DFT results

| Crystal | Symmetry | System | Method | Remark | Distance from the Al atom to its nearest neighbour, O (charge +3) [Å] | Displacement of the Al atom from the lattice site (charge +3) [Å] |
|---|---|---|---|---|---|---|
| cubic La2O3 | Ia-3, no. 206 | substitutional aluminum on the lanthanum site (AlLa), substitutional on Wyckoff letter d (multiplicity 24), surrounded by 6 oxygen atoms averaging 2.45 Å away | r²SCAN | this charge state isn't settled | 1.82 | 0.63 |